DFT results

## Cd2BeSeTe2 [I-4m2]
MS0 results
average volume per atom: 28.5 Å³ per atom

## CuKS(001) slab [Pnma], film 15.5 angstroms in thickness
r2SCAN results
calculated bandgap: 1.45 eV

## GaNb3C [Cmcm]
WC results
remark: doubtful: it includes the strain energy of another functional's geometry
formation enthalpy: -0.56 eV/atom

## Zn3RuCa2 [R-3m], Sr_Ca defect, 1 out of 8
HSE06 results
energy of substitution: 0.53 eV

## Al4In2CdLa [P4/mmm]
PBEsol results
density of electronic states g(E) within roughly 0.4 eV on either side of the Fermi level: 0.386 states/eV per atom
maximum zone-centre vibrational frequency of the computational cell: 307.1 cm⁻¹

## CuKTe(11-20) slab [P63/mmc], film 4.4 angstroms in thickness
HSE06 results
mean distance to the closest neighbouring atom: 2.685 Å
film thickness (nucleus to nucleus): 2.812 Å
smallest interatomic separation: 2.439 Å

## SrBiFeTiO6 [R3], Se substituting for O (next to 1 Fe and 1 Ti), 1 in 24
r2SCAN results
remark: not the ground state
lattice parameter along the a axis: 5.990 Å
cell length c: 14.52 Å
average distance from the impurity site to the 2 nearest atoms: 2.672 Å
change in cell volume per atom: 11.18 %

## BiPdCa, (110)-oriented film, thickness of about 7 Å, with substitution of the outermost Ca by La
PBEsol results
density of electronic states g(E) within roughly 0.2 eV on either side of the Fermi level: 0.701 states/eV per atom

## CuPd6Pt [P4/mmm], neutral Cu_Pt defect, 32-atom simulation cell
r²SCAN+SOC results
density of electronic states g(E) within roughly 0.4 eV on either side of the Fermi level: 1.294 states/eV per atom

## AlB2N3 [Pm], neutral V_Al defect (site 1 of 2), 48-atom simulation cell
r²SCAN+D4 results
net spin magnetic moment per cell: 3.001 μB
maximum local spin moment: 0.598 μB

## Ni2PdIrSi2 [P4mm]
HSEsol results
density of electronic states g(E) within roughly 0.4 eV on either side of the Fermi level: 0.264 states/eV per atom

## Pb2Sn3HgTe6 [P-1], neutral Sn-on-Te antisite (next to 2 Hg, 1 Pb and 3 Sn), 36-atom cell
LDA results
density of electronic states g(E) within roughly 0.4 eV on either side of the Fermi level: 0.294 states/eV per atom